Relaxed structures from a DFT study of interstitial Li at the threading edge (a-type) dislocation in AlN (P63mc)

They can include metastable forms and reference structures, such as a clean host or a free molecule. Learned potentials proposed many of the starting structures, and made any amorphous part.

The defect in the dipole's cell (Al340LiN340, charge +1), relaxed in r2SCAN:
681
Lattice="26.4386 0 -0.0002 1.6211 26.9622 -0.0001 0 0 9.9566" pbc="T T T"
Al 25.135 16.324 -0.001
Al 21.107 19.137 0.042
Al 26.37 19.253 0.005
Al 18.099 19.397 0.004
Al 19.73 22.165 0.011
Li 21.94 22.303 1.264
N 9.004 9.067 1.819
N 20.013 22.045 1.79
N 22.141 0.131 1.895
N 18.875 0.201 1.894
N 25.442 0.228 1.897
N 2.333 0.403 1.896
N 15.537 0.419 1.892
N 5.656 0.585 1.896
N 12.228 0.601 1.895
N 8.946 0.677 1.897
N 20.541 2.823 1.89
N 23.77 2.813 1.893
N 0.602 2.91 1.895
N 17.291 2.923 1.893
N 3.918 3.081 1.896
N 13.978 3.118 1.894
N 7.278 3.299 1.898
N 10.627 3.325 1.898
N 18.99 5.532 1.89
N 22.169 5.474 1.889
N 25.354 5.5 1.891
N 2.138 5.618 1.895
N 15.781 5.668 1.895
N 5.429 5.835 1.902
N 12.491 5.901 1.903
N 8.985 6.253 1.929
N 20.661 8.192 1.883
N 23.725 8.166 1.883
N 26.782 8.243 1.883
N 17.623 8.313 1.883
N 3.349 8.429 1.879
N 14.645 8.512 1.879
N 6.235 8.719 1.856
N 11.782 8.795 1.853
N 22.21 10.87 1.877
N 25.201 10.9 1.877
N 19.233 10.979 1.879
N 1.712 11.08 1.878
N 16.306 11.196 1.88
N 4.615 11.341 1.872
N 13.402 11.422 1.87
N 7.505 11.612 1.856
N 10.5 11.64 1.855
N 23.709 13.545 1.87
N 20.751 13.616 1.874
N 26.63 13.725 1.877
N 17.86 13.891 1.884
N 3.089 13.992 1.878
N 14.938 14.089 1.877
N 6.011 14.222 1.871
N 9.004 14.314 1.867
N 12.003 14.265 1.869
N 22.253 16.162 1.85
N 25.136 16.334 1.873
N 1.565 16.647 1.884
N 19.418 16.583 1.892
N 16.477 16.769 1.882
N 4.5 16.862 1.878
N 13.519 16.92 1.876
N 7.493 16.979 1.875
N 10.514 16.997 1.874
N 23.654 18.888 1.854
N 21.103 19.231 1.921
N 26.393 19.285 1.886
N 18.112 19.431 1.883
N 2.896 19.494 1.882
N 5.921 19.623 1.881
N 15.106 19.57 1.88
N 8.987 19.68 1.88
N 12.058 19.661 1.88
N 23.944 21.762 1.891
N 27.366 22.02 1.899
N 4.168 22.198 1.893
N 16.864 22.166 1.888
N 7.364 22.307 1.889
N 10.536 22.339 1.887
N 13.697 22.29 1.887
N 22.091 24.361 1.874
N 25.474 24.49 1.906
N 2.383 24.696 1.898
N 18.686 24.708 1.892
N 5.682 24.869 1.894
N 15.411 24.866 1.891
N 8.937 24.971 1.893
N 12.169 24.97 1.892
Al 18.428 21.204 2.441
Al 18.901 2.026 2.469
Al 22.15 1.958 2.47
Al 25.424 2.035 2.473
Al 2.294 2.197 2.475
Al 15.592 2.218 2.471
Al 5.629 2.387 2.475
Al 12.267 2.409 2.472
Al 8.954 2.492 2.473
Al 20.568 4.628 2.473
Al 23.765 4.618 2.474
Al 0.551 4.706 2.477
Al 17.357 4.729 2.474
Al 3.822 4.87 2.479
Al 14.09 4.911 2.477
Al 7.168 5.085 2.502
Al 10.724 5.124 2.492
Al 19.103 7.331 2.479
Al 22.186 7.271 2.478
Al 25.278 7.296 2.48
Al 1.914 7.409 2.482
Al 16.056 7.465 2.481
Al 4.921 7.603 2.484
Al 13.079 7.665 2.482
Al 7.766 7.914 2.486
Al 10.278 7.967 2.494
Al 20.692 9.982 2.481
Al 23.715 9.953 2.48
Al 26.728 10.034 2.481
Al 17.705 10.11 2.481
Al 3.249 10.225 2.479
Al 14.772 10.315 2.477
Al 6.151 10.499 2.473
Al 11.877 10.565 2.473
Al 9.01 10.765 2.47
Al 22.213 12.643 2.481
Al 25.214 12.673 2.482
Al 19.235 12.763 2.482
Al 1.716 12.869 2.479
Al 16.332 12.999 2.478
Al 4.62 13.129 2.476
Al 13.416 13.207 2.475
Al 7.53 13.363 2.476
Al 10.492 13.388 2.476
Al 23.735 15.291 2.486
Al 20.733 15.376 2.487
Al 26.655 15.499 2.483
Al 17.879 15.695 2.481
Al 3.1 15.783 2.48
Al 14.95 15.88 2.477
Al 6.028 15.995 2.478
Al 11.996 16.037 2.476
Al 9.008 16.082 2.476
Al 22.261 17.857 2.475
Al 25.125 18.083 2.492
Al 1.5 18.437 2.485
Al 19.531 18.402 2.49
Al 4.448 18.644 2.479
Al 16.561 18.56 2.478
Al 13.554 18.703 2.474
Al 7.469 18.758 2.476
Al 10.516 18.776 2.474
Al 25.859 21.006 2.475
Al 2.621 21.26 2.473
Al 5.801 21.402 2.473
Al 12.099 21.445 2.472
Al 15.238 21.352 2.468
Al 8.958 21.463 2.473
Al 23.867 23.592 2.499
Al 20.261 23.763 2.472
Al 27.218 23.803 2.477
Al 4.08 23.982 2.474
Al 16.994 23.957 2.465
Al 7.333 24.096 2.473
Al 10.549 24.13 2.472
Al 13.758 24.081 2.47
Al 22.118 26.25 2.459
Al 25.439 26.314 2.472
Al 2.332 26.49 2.474
Al 18.77 26.497 2.469
Al 5.652 26.663 2.473
Al 15.461 26.665 2.469
Al 8.937 26.771 2.472
Al 12.19 26.772 2.471
Al 22.754 20.334 2.551
N 7.732 7.832 4.341
N 10.306 7.863 4.343
N 9.013 10.735 4.328
N 22.251 17.84 4.337
N 18.899 2.041 4.38
N 22.151 1.972 4.381
N 25.424 2.056 4.383
N 2.295 2.225 4.384
N 15.595 2.237 4.382
N 5.634 2.414 4.389
N 12.268 2.43 4.387
N 8.956 2.513 4.389
N 20.569 4.637 4.377
N 23.765 4.63 4.378
N 0.548 4.723 4.38
N 17.362 4.739 4.379
N 3.819 4.892 4.384
N 14.098 4.927 4.383
N 7.192 5.122 4.391
N 10.721 5.147 4.391
N 19.109 7.326 4.371
N 22.186 7.271 4.372
N 25.274 7.297 4.371
N 1.901 7.404 4.369
N 16.073 7.452 4.368
N 4.892 7.58 4.362
N 13.114 7.635 4.361
N 23.716 9.947 4.368
N 20.689 9.973 4.368
N 26.733 10.023 4.367
N 17.699 10.093 4.368
N 3.255 10.207 4.366
N 14.77 10.292 4.366
N 6.157 10.472 4.355
N 11.875 10.534 4.352
N 22.21 12.634 4.366
N 19.22 12.743 4.368
N 25.224 12.662 4.365
N 1.731 12.852 4.367
N 16.32 12.977 4.369
N 4.636 13.109 4.364
N 13.405 13.185 4.362
N 7.54 13.343 4.351
N 10.488 13.369 4.351
N 23.737 15.279 4.359
N 20.716 15.356 4.364
N 26.662 15.489 4.367
N 17.869 15.673 4.373
N 3.11 15.766 4.369
N 14.942 15.863 4.368
N 6.036 15.981 4.363
N 11.991 16.024 4.362
N 9.009 16.072 4.36
N 25.1 18.085 4.359
N 1.484 18.423 4.373
N 19.519 18.371 4.381
N 16.564 18.549 4.372
N 4.441 18.637 4.372
N 13.555 18.696 4.369
N 7.467 18.755 4.369
N 10.516 18.773 4.368
N 22.672 20.502 4.434
N 25.81 21.032 4.398
N 18.409 21.203 4.359
N 2.6 21.27 4.388
N 5.793 21.412 4.381
N 15.245 21.357 4.375
N 8.957 21.471 4.377
N 12.104 21.452 4.375
N 23.821 23.59 4.412
N 20.331 23.764 4.379
N 27.201 23.826 4.393
N 4.073 24.004 4.386
N 17.016 23.972 4.383
N 7.332 24.114 4.382
N 10.553 24.144 4.38
N 13.767 24.095 4.381
N 22.118 26.265 4.379
N 25.434 26.332 4.387
N 2.33 26.518 4.386
N 18.78 26.511 4.38
N 5.654 26.69 4.386
N 15.466 26.684 4.383
N 8.94 26.792 4.385
N 12.193 26.791 4.384
Al 5.421 5.847 4.94
Al 12.505 5.909 4.935
Al 8.993 6.313 4.861
Al 9.007 9.008 4.941
Al 18.869 0.243 4.953
Al 22.152 0.171 4.954
Al 25.453 0.264 4.962
Al 2.34 0.437 4.963
Al 15.53 0.451 4.961
Al 5.66 0.612 4.961
Al 12.224 0.625 4.959
Al 8.946 0.698 4.959
Al 20.541 2.848 4.958
Al 23.776 2.841 4.959
Al 0.607 2.94 4.96
Al 17.287 2.953 4.956
Al 3.921 3.112 4.959
Al 13.977 3.145 4.956
Al 7.28 3.331 4.952
Al 10.626 3.349 4.951
Al 18.995 5.544 4.958
Al 22.171 5.488 4.96
Al 25.353 5.516 4.96
Al 2.132 5.634 4.957
Al 15.79 5.68 4.953
Al 20.661 8.19 4.965
Al 23.725 8.167 4.966
Al 26.782 8.241 4.966
Al 17.625 8.305 4.964
Al 3.345 8.417 4.965
Al 14.652 8.495 4.963
Al 6.239 8.688 4.955
Al 11.778 8.755 4.954
Al 22.209 10.861 4.971
Al 25.208 10.89 4.971
Al 19.224 10.963 4.97
Al 1.724 11.063 4.968
Al 16.296 11.173 4.965
Al 4.631 11.318 4.963
Al 13.391 11.396 4.963
Al 7.52 11.582 4.96
Al 10.491 11.61 4.96
Al 23.714 13.53 4.976
Al 20.739 13.595 4.976
Al 26.645 13.707 4.972
Al 17.843 13.861 4.968
Al 3.11 13.968 4.967
Al 14.922 14.064 4.966
Al 6.029 14.2 4.965
Al 11.99 14.244 4.964
Al 9.007 14.297 4.962
Al 22.247 16.148 4.981
Al 25.137 16.32 4.979
Al 19.404 16.54 4.976
Al 1.578 16.622 4.972
Al 16.466 16.743 4.97
Al 4.511 16.843 4.97
Al 13.509 16.902 4.967
Al 7.497 16.967 4.966
Al 10.51 16.985 4.965
Al 23.597 18.881 5
Al 21.11 19.115 5.012
Al 26.368 19.258 4.983
Al 18.115 19.402 4.978
Al 2.884 19.479 4.977
Al 5.917 19.617 4.97
Al 15.104 19.557 4.969
Al 8.985 19.677 4.967
Al 12.055 19.655 4.966
Al 24.037 21.758 4.99
Al 27.369 22.036 4.972
Al 4.167 22.212 4.969
Al 16.841 22.179 4.962
Al 7.363 22.318 4.966
Al 10.534 22.347 4.964
Al 13.692 22.297 4.963
Al 22.112 24.449 4.971
Al 25.486 24.53 4.975
Al 2.39 24.728 4.969
Al 18.68 24.741 4.975
Al 5.686 24.893 4.965
Al 15.406 24.889 4.964
Al 8.939 24.99 4.963
Al 12.166 24.988 4.962
Al 19.849 22.124 5.089
N 6.235 8.719 6.835
N 11.782 8.795 6.831
N 9.004 9.067 6.797
N 13.402 11.421 6.848
N 7.505 11.612 6.835
N 10.499 11.64 6.833
N 23.707 13.552 6.849
N 6.011 14.222 6.849
N 9.004 14.314 6.845
N 12.002 14.265 6.847
N 22.252 16.184 6.836
N 22.146 0.147 6.87
N 18.874 0.214 6.87
N 25.442 0.231 6.877
N 2.333 0.403 6.875
N 15.54 0.417 6.871
N 5.656 0.585 6.875
N 12.229 0.6 6.874
N 8.946 0.677 6.875
N 20.541 2.827 6.869
N 23.772 2.818 6.87
N 0.603 2.911 6.873
N 17.289 2.927 6.871
N 3.918 3.082 6.874
N 13.979 3.118 6.872
N 7.278 3.299 6.876
N 10.627 3.325 6.876
N 18.99 5.533 6.869
N 22.17 5.476 6.867
N 25.355 5.502 6.869
N 2.139 5.619 6.873
N 15.78 5.67 6.873
N 5.43 5.836 6.881
N 12.491 5.901 6.882
N 8.985 6.253 6.907
N 20.661 8.194 6.861
N 23.725 8.168 6.861
N 26.782 8.245 6.861
N 17.623 8.314 6.861
N 3.349 8.43 6.858
N 14.645 8.512 6.857
N 22.21 10.873 6.856
N 25.2 10.903 6.855
N 19.234 10.981 6.857
N 1.711 11.082 6.856
N 16.306 11.196 6.858
N 4.615 11.341 6.85
N 20.752 13.622 6.853
N 26.628 13.73 6.855
N 17.859 13.89 6.862
N 3.089 13.993 6.857
N 14.937 14.088 6.855
N 25.131 16.348 6.852
N 1.565 16.648 6.861
N 19.413 16.583 6.873
N 16.473 16.765 6.859
N 4.499 16.862 6.857
N 13.517 16.919 6.854
N 7.493 16.979 6.853
N 10.513 16.997 6.853
N 23.635 18.935 6.853
N 21.081 19.23 6.881
N 26.392 19.288 6.862
N 18.097 19.423 6.857
N 2.895 19.493 6.862
N 5.92 19.623 6.86
N 15.1 19.569 6.859
N 8.986 19.68 6.858
N 12.056 19.661 6.858
N 24.038 21.757 6.907
N 19.975 22.014 6.867
N 27.371 22.021 6.877
N 4.168 22.198 6.871
N 16.846 22.166 6.857
N 7.363 22.308 6.867
N 10.534 22.339 6.865
N 13.691 22.29 6.863
N 22.104 24.423 6.891
N 25.47 24.497 6.889
N 2.382 24.697 6.878
N 18.705 24.7 6.875
N 5.681 24.869 6.873
N 15.415 24.865 6.872
N 8.937 24.971 6.871
N 12.169 24.971 6.87
Al 18.899 2.033 7.446
Al 22.154 1.966 7.447
Al 15.593 2.217 7.448
Al 9.009 10.765 7.449
Al 22.667 20.445 7.441
Al 25.848 21.015 7.441
Al 18.386 21.195 7.419
Al 2.62 21.261 7.45
Al 12.096 21.446 7.449
Al 15.228 21.354 7.442
Al 23.827 23.577 7.443
Al 20.329 23.729 7.425
Al 17.007 23.953 7.437
Al 10.549 24.13 7.45
Al 13.76 24.081 7.447
Al 22.121 26.28 7.431
Al 25.435 26.316 7.449
Al 18.779 26.49 7.441
Al 15.464 26.664 7.447
Al 12.19 26.772 7.449
Al 25.425 2.037 7.451
Al 2.294 2.197 7.453
Al 5.629 2.387 7.453
Al 12.268 2.409 7.45
Al 8.954 2.492 7.452
Al 20.568 4.631 7.452
Al 23.767 4.621 7.453
Al 0.551 4.707 7.455
Al 17.356 4.731 7.452
Al 3.822 4.87 7.458
Al 14.09 4.911 7.454
Al 7.168 5.085 7.481
Al 10.724 5.124 7.47
Al 19.103 7.332 7.457
Al 22.186 7.273 7.457
Al 25.279 7.298 7.458
Al 1.914 7.41 7.46
Al 16.056 7.466 7.459
Al 4.921 7.603 7.462
Al 13.079 7.665 7.46
Al 7.766 7.914 7.464
Al 10.278 7.967 7.473
Al 20.693 9.983 7.459
Al 23.714 9.955 7.459
Al 26.727 10.035 7.459
Al 17.705 10.112 7.459
Al 3.248 10.226 7.457
Al 14.772 10.315 7.455
Al 6.151 10.499 7.451
Al 11.876 10.565 7.451
Al 22.213 12.647 7.46
Al 25.212 12.677 7.46
Al 19.236 12.765 7.461
Al 1.714 12.871 7.458
Al 16.331 12.999 7.456
Al 4.62 13.13 7.454
Al 13.415 13.206 7.453
Al 7.529 13.362 7.454
Al 10.492 13.388 7.454
Al 23.73 15.301 7.463
Al 20.734 15.384 7.465
Al 26.65 15.506 7.461
Al 17.877 15.694 7.46
Al 3.099 15.783 7.458
Al 14.947 15.878 7.455
Al 6.027 15.995 7.456
Al 11.995 16.036 7.454
Al 9.007 16.082 7.455
Al 22.255 17.891 7.463
Al 25.109 18.105 7.467
Al 1.495 18.438 7.462
Al 19.522 18.406 7.465
Al 4.447 18.644 7.457
Al 16.552 18.555 7.454
Al 13.55 18.702 7.452
Al 7.468 18.757 7.454
Al 10.515 18.775 7.453
Al 5.801 21.402 7.451
Al 8.957 21.463 7.45
Al 27.211 23.803 7.453
Al 4.078 23.982 7.452
Al 7.332 24.096 7.451
Al 2.331 26.49 7.452
Al 5.652 26.663 7.451
Al 8.937 26.771 7.45
N 19.109 7.327 9.349
N 22.186 7.273 9.35
N 25.275 7.298 9.349
N 1.902 7.404 9.347
N 16.072 7.453 9.347
N 4.892 7.581 9.34
N 13.113 7.636 9.34
N 7.732 7.832 9.32
N 10.306 7.863 9.321
N 23.715 9.949 9.346
N 20.689 9.974 9.347
N 26.733 10.024 9.345
N 17.699 10.094 9.346
N 3.255 10.207 9.344
N 14.77 10.293 9.344
N 6.157 10.472 9.333
N 11.875 10.534 9.33
N 9.013 10.735 9.306
N 22.21 12.636 9.344
N 19.22 12.745 9.345
N 25.223 12.664 9.343
N 1.73 12.853 9.345
N 16.32 12.977 9.348
N 4.636 13.109 9.342
N 13.404 13.185 9.34
N 7.54 13.343 9.33
N 10.488 13.368 9.329
N 23.736 15.284 9.335
N 20.715 15.36 9.341
N 26.66 15.492 9.344
N 3.11 15.765 9.347
N 14.94 15.861 9.346
N 6.036 15.981 9.341
N 11.989 16.023 9.34
N 9.009 16.071 9.339
N 22.239 17.855 9.324
N 25.096 18.091 9.334
N 13.55 18.695 9.348
N 7.466 18.754 9.348
N 10.514 18.772 9.347
N 18.329 21.189 9.332
N 20.334 23.791 9.345
N 22.155 1.982 9.36
N 18.897 2.051 9.359
N 25.425 2.058 9.361
N 2.295 2.225 9.363
N 15.593 2.242 9.359
N 5.634 2.414 9.367
N 12.268 2.431 9.365
N 8.956 2.513 9.367
N 20.569 4.64 9.356
N 23.766 4.633 9.356
N 0.548 4.723 9.358
N 17.361 4.742 9.357
N 3.819 4.892 9.362
N 14.097 4.928 9.361
N 7.192 5.123 9.369
N 10.721 5.148 9.37
N 17.869 15.675 9.353
N 1.485 18.422 9.352
N 19.516 18.386 9.363
N 16.554 18.544 9.352
N 4.442 18.636 9.35
N 22.638 20.545 9.391
N 25.825 21.027 9.38
N 2.602 21.27 9.367
N 5.793 21.412 9.359
N 15.225 21.357 9.353
N 8.955 21.471 9.355
N 12.098 21.451 9.354
N 23.811 23.593 9.378
N 27.199 23.826 9.371
N 4.073 24.004 9.365
N 17.016 23.972 9.362
N 7.332 24.114 9.361
N 10.552 24.145 9.359
N 13.766 24.096 9.359
N 22.12 26.31 9.356
N 25.432 26.336 9.367
N 2.329 26.518 9.365
N 18.779 26.526 9.356
N 5.654 26.69 9.364
N 15.466 26.687 9.361
N 8.94 26.793 9.363
N 12.192 26.792 9.362
Al 8.993 6.313 9.839
Al 22.157 0.185 9.935
Al 18.865 0.259 9.934
Al 25.453 0.266 9.939
Al 2.34 0.437 9.941
Al 15.527 0.458 9.937
Al 5.66 0.612 9.939
Al 12.223 0.626 9.937
Al 8.945 0.699 9.937
Al 23.778 2.845 9.938
Al 0.607 2.94 9.938
Al 20.542 2.853 9.936
Al 17.285 2.957 9.935
Al 3.921 3.112 9.937
Al 13.975 3.147 9.934
Al 7.279 3.331 9.93
Al 10.625 3.35 9.929
Al 18.994 5.546 9.937
Al 22.171 5.49 9.939
Al 25.354 5.517 9.938
Al 2.132 5.634 9.935
Al 15.789 5.682 9.931
Al 5.421 5.847 9.918
Al 12.505 5.91 9.913
Al 20.662 8.191 9.944
Al 23.725 8.168 9.944
Al 26.782 8.242 9.944
Al 17.625 8.305 9.943
Al 3.345 8.417 9.943
Al 14.651 8.495 9.941
Al 6.239 8.688 9.933
Al 11.777 8.755 9.933
Al 9.007 9.008 9.919
Al 22.209 10.862 9.949
Al 25.208 10.891 9.949
Al 19.224 10.964 9.948
Al 1.724 11.064 9.946
Al 16.296 11.173 9.943
Al 4.631 11.318 9.941
Al 13.39 11.396 9.941
Al 7.52 11.582 9.938
Al 10.491 11.61 9.938
Al 26.644 13.709 9.949
Al 17.844 13.863 9.946
Al 3.109 13.967 9.945
Al 14.921 14.063 9.945
Al 6.029 14.2 9.943
Al 11.99 14.243 9.942
Al 9.007 14.297 9.94
Al 16.463 16.741 9.95
Al 4.511 16.842 9.948
Al 13.507 16.901 9.946
Al 7.497 16.966 9.945
Al 10.51 16.984 9.944
Al 5.917 19.617 9.948
Al 15.097 19.555 9.947
Al 8.984 19.677 9.945
Al 12.052 19.655 9.945
Al 24.086 21.748 9.894
Al 27.377 22.037 9.949
Al 4.168 22.212 9.947
Al 16.805 22.181 9.948
Al 7.363 22.319 9.944
Al 10.531 22.348 9.943
Al 13.682 22.298 9.943
Al 22.115 24.511 9.886
Al 25.481 24.532 9.941
Al 2.389 24.729 9.945
Al 18.674 24.764 9.941
Al 5.685 24.894 9.943
Al 15.403 24.892 9.939
Al 8.938 24.99 9.941
Al 12.165 24.989 9.94
Al 23.713 13.533 9.954
Al 20.739 13.598 9.953
Al 22.246 16.154 9.953
Al 19.405 16.546 9.951
Al 1.578 16.621 9.95
Al 23.59 18.901 9.951
Al 2.885 19.478 9.954
